Calculated properties

Experiment gives C (diamond, Fd-3m) a = 3.567 Å (298 K, recovered after high-pressure laser heating, powder XRD). Experiment gives C (diamond, Fd-3m) at ambient pressure a density of 3.51 g/cm³ (298 K, type I). With PBEsol, we obtain for C (Fd-3m) (at 4 GPa) a cell length a of 3.548 Å, a density ρ of 3.572 g/cm3, a mean distance to the closest neighbouring atom of 1.536 Å, a shortest bond length from C to its first coordination sphere of 1.536 Å, a maximum distance from C to its first-shell neighbors of 1.536 Å and a ΔV/V_0 of -0.873 %.
With PBEsol, we obtain for BaSrZr2O6 (Amm2) a formation energy of -3.39 eV atom⁻¹.
With PBE0, we obtain for GaBNP (P-6m2) a computed minimum direct band gap of 1.497 eV.
With WC, we obtain for GaLa₃Br₃ (Pm-3m) a density of states within about 0.2 eV of the Fermi energy of 0.318 states/eV per atom.
Calculations on AlWMo2 (P2/m) (-1.6% biaxial strain in the (100) plane) with PET-OMat-S (machine-learned potential) yield a volume of 15.4 A^3/atom.
In the lab, unstrained BaSe (NaCl structure, Fm-3m) shows a smallest direct gap of 3.66 eV (2 K, at X). With HSE06, we obtain for rock-salt BaSe (Fm-3m) (+2.4% biaxial strain in the (001) plane) a computed minimum direct band gap of 3.236 eV.
With PET-OMat-S (machine-learned potential), we obtain for ordered PtNiSi₀.₅Ge₁.₅ (Pm) (+3% biaxial strain in (001), no Poisson relaxation) a strain energy E_s of 24.85 meV atom⁻¹ and an average in-plane normal stress (+ tensile, − compressive) of 8.230 GPa.
Calculations on HfSi₅N₈ (I-4) with revPBE yield a computed minimum direct band gap of 3.545 eV.
With rev-vdW-DF2, we obtain for GeSi₃C₃Sn (P3m1) a volume of 14.2 A^3/atom.
With PBEsol, we obtain for SnPbAu₂O₄ (P-3m1) (under 10 GPa) a density of states within about 0.2 eV of the Fermi energy of 0.319 states/eV per atom.
Calculations on Al₂GaAs₃ (Imm2) (under 3 GPa) with PBEsol (remark: without LO-TO splitting) yield a maximum zone-center phonon frequency (no LO-TO splitting) of 373 cm^-1.
Calculations on Sr4Al2TaNbO12 (I4/mmm) with MACE-MPA-0 (machine-learned potential) yield a formation energy of -3.11 eV atom⁻¹.
Calculations on ordered ZnGa₁.₅Al₀.₅O₄ (R-3m) (+1.5% (0001) biaxial strain) with MACE-MPA-0 (machine-learned potential) yield a volume of 10.8 A^3/atom.
Calculations on LiPF₆ (R-3) with HSE06@PBE yield a computed minimum direct band gap of 10.44 eV.
With LDA, we obtain for Ga2PAs (P3m1) a density ρ of 4.906 g/cm3, a mean distance to the closest neighbouring atom of 2.365 Å, a cell length a of 3.886 Å, a unit-cell parameter c of 19.05 Å and a mean distance d_avg of the 4 nearest atoms from the Ga site of 2.380 Å.
Calculations on SnHfSe₄ (P-4m2) (under 1.5 GPa) with PBEsol yield a density of states within about 0.2 eV of the Fermi energy of 0.197 states/eV per atom.